First-principles data

Formula & Space group & Functional & Result \\
\hline
PbCdO$_3$ (lead cadmium oxide) & Pnma & r2SCAN meta-GGA & occupation n_2p per O atom 5.0; occupied O 2p band center relative to the valence band maximum -1.68 eV \\
Tm$_2$S$_3$ (thulium sulfide) & R-3c & r2SCAN meta-GGA & occupation n_5d per Tm atom 1.7; occupation n_3p per S atom 4.8; occupied S 3p band center relative to the valence band maximum -1.70 eV \\